Computed values

α-cristobalite SiO2(101) with 4.9 single silanols per nm², band of the O-H stretch of weakly hydrogen-bonded OH bonded to Si (the lower in wavenumber of 2 such; one mode per cell) at the reacting site before the step O-HfBr3* + H → O-HfBr2* + HBr (earlier: HfBr4 binds at O-H and loses Br as HBr), 1.6 nm² cell / PBEsol (remark: such values missed their lab check in r2SCAN+rVV10) / harmonic wavenumber 3428 cm-1
β-Si₃N₄(10-10) with surface densities of 4.5 nm⁻² for NH₂ and 4.5 nm⁻² for NH, band of the N-H stretch of NH bonded to two Si (5 modes per cell) at the reacting site before the step N-H* + HfCl4 → N-HfCl3* + HCl, cell area 1.3 nm² / rev-vdW-DF2 (remark: such values missed their lab check in r2SCAN+rVV10) / harmonic wavenumber (intensity-weighted mean) 3412 cm-1
hydroxylated (-111) surface of monoclinic HfO₂ with 2.3 terminal OH/nm² and 2.3 bridging OH/nm², band of the antisymmetric Hf-O stretch of O bonded to three Hf and Mo (mixed with the symmetric Mo-F stretch of F bonded to Hf and Mo; the 2nd highest in wavenumber of 3 such; one mode per cell) at the reacting site after the step O-MoF5* + H2O → O-MoF4(OH)* + HF (earlier: MoF6 binds at O-H and loses F as HF), cell area 1.3 nm² / PBEsol (remark: such values missed their lab check in r2SCAN+rVV10; other bonds also changed, which the equation doesn't show; the product may have lower forms) / harmonic wavenumber 525 cm-1